DFT results

trigonal tungsten semicarbide (space group P-31m), vacancy-mediated In diffusion, substitutional on the W site, paired with a W vacancy, chemical potentials limited by the elemental phases or spontaneous vacancy formation, competing compounds neglected / r²SCAN (remark: this method missed its lab check; diffusion in real samples may be far faster) / activation energy of diffusion with equilibrium vacancies, W-rich 4.15 eV / activation energy of diffusion with equilibrium vacancies, C-rich 4.11 eV
orthorhombic titanium monosilicide (space group Pnma), Si diffusion via vacancies, self diffusion, axis setting b<c<a, μ limits from the pure elements or spontaneous vacancy formation, excluding competing compounds / RPBE on r²SCAN geometries (remark: the same calculation in r2SCAN missed its lab check; diffusion in real samples may be far faster) / activation energy of diffusion with equilibrium vacancies, Ti-rich 3.71 eV / activation energy of diffusion with equilibrium vacancies, Si-rich 5.19 eV
trigonal Ni2Al3 (space group P-3m1), vacancy-mediated Y diffusion, substitutional on the Ni site, paired with a Ni vacancy, chemical potentials limited by the elemental phases or spontaneous vacancy formation, competing compounds neglected / RPBE on r²SCAN geometries (remark: the same calculation in r2SCAN missed its lab check; diffusion in real samples may be far faster) / activation energy of diffusion with equilibrium vacancies, Ni-rich 3.34 eV / activation energy of diffusion with equilibrium vacancies, Al-rich 1.86 eV